Calculated properties

When InOBr [Pmmn] (on the lattice of TlOBr) is calculated with MS1, the calculated smallest direct gap is 2.603 eV. We ran r²SCAN on monoclinic Ca<sub>2</sub>ScAgS<sub>4</sub> [P2/m] (under uniaxial strain of +2.4% in the [100] direction, other dimensions fixed) and found that its calculated smallest direct gap is 1.238 eV. When trigonal AlB<sub>2</sub>N<sub>2</sub>P [P3m1] is calculated with WC, the calculated smallest direct gap is 0.909 eV. When orthorhombic BaGa<sub>2</sub>B<sub>2</sub>O<sub>7</sub> [Cmcm] is calculated with TASK, the calculated smallest direct gap is 6.267 eV.